Calculated properties

## Ba0.5Ca0.5ZrO3/KTaO3 heterostructure, coherently strained to (001)-oriented Ba0.5Ca0.5ZrO3
a dielectric-dependent hybrid + spin-orbit coupling results
remark: this method failed a lab check: barrier for electrons
electron barrier from the first layer into the second: -1.537 eV